DFT results

NbWTe4 (space group Cm); r2SCAN+rVV10; N(E) within ~0.2 eV of EF 0.453 states/eV per atom
Zn2Al3, slab model of the (010) surface, about 14 Å thick ({110} on the underlying cubic axes), with Sn for the outermost Al; GGA-PBEsol; N(E) within ~0.2 eV of EF 0.332 states/eV per atom
AuCu3Sn4 (space group P-3m1), (10-10) surface, 7.2 Å film; GGA-PBE; N(E) within ~0.2 eV of EF 0.518 states/eV per atom
WGeSi, slab model of the (001) surface, about 12 Å thick ({101} on the underlying tetragonal axes), with Ti for the outermost Ge; LDA; N(E) within ~0.2 eV of EF 0.727 states/eV per atom